LAK on r2SCAN geometries predicts that GaN (P63mc) with Ti on 6.25% of the Ga sites (2.7×10²¹ cm⁻³) (periodic array of neutral dopants, at the undoped r2SCAN lattice, site symmetry m, no spin-orbit coupling) (remark: not checked against measurements; another form is close in energy, and other methods may prefer it; dopant states pin the Fermi level, so the carrier count is an estimate) has a band centre of the minority-spin Ti d states in the conduction band above the VBM of 5.14 eV, a lowest energy of the minority-spin Ti d-like level lying in the conduction band, measured from the valence-band maximum of 4.33 eV, an upper band edge of the Ti d level (minority spin) in the CB above the VB edge of 6.89 eV, a minority-spin Ti d-level occupancy in the CB of 0.0 % and a Ti character of the minority-spin Ti d resonance in the conduction band of 60 %.